Calculated properties

Compound	Symmetry	Theory	Mean distance from Bi to its 4 nearest neighbours [Å]
In12P6As3BiSb2	P1, no. 1	DFT-PBEsol	2.823
Sc2Pb4NbBiO12	Pmm2, no. 25	DFT-r2SCAN	2.050